[HSE06 ΔSCF on r²SCAN geometries] diamond cubic Si, Ir substitutional, charge -1, atom: Si with 3 Si at 2.33 Å and 1 Ir at 2.34 Å, 2.3 Å from the defect (remark: such values missed their lab check; one k-point can split like atoms by about 0.3 eV; the frozen core may make Si's shifts 10 to 20% too large): Si 2p core-electron binding energy shift (ΔCEBE) relative to the pristine lattice = -1.05 eV
[HSE06 ΔSCF] nitrided SiO2 on (001) silicon, Si atom (bonded to 1 O at 1.68 Å and 2 Si at 2.40 Å; 2.5 Å from the defect's centre; 1.3 Å into the Si from the interface) at a regular Si-Si bond with added F (charge -1; 1.2 Å into the Si from the interface) in a stack (remark: atoms' shifts narrowly missed their lab check; one small model of the interface; atoms move off their sites; the frozen core made Si's shifts 12% too large in test molecules): Si 2p BE shift (zero at the mean line inside defect-free Si) = -0.07 eV
[PBEsol ΔSCF on HSE06 geometries] SiO2/4H-SiC(11-20) stack, Si atom (bonded to 3 C at 1.86 to 1.99 Å; 1.8 Å from the defect's centre; 2.4 Å into the 4H-SiC from the interface) at a C vacancy (charge 0; 3.8 Å into the 4H-SiC from the interface) in a stack (remark: atoms' shifts narrowly missed their lab check; one small model of the interface; the frozen core made Si's shifts 12% too large in test molecules): ΔBE(Si 2p) vs. the interior average of defect-free 4H-SiC = -0.32 eV, initial-state component of the Si 2p binding-energy shift, referenced to the average peak position inside pristine 4H-SiC = 0.13 eV, screening term in ΔEB(Si 2p), with the mean line inside the defect-free 4H-SiC taken as zero = -0.45 eV